crystal  symmetry  theory  electron MFP at 300 K from r²SCAN [nm]
Y3GeSe2  #71  phonons alone in r²SCAN, at 300 K  11.6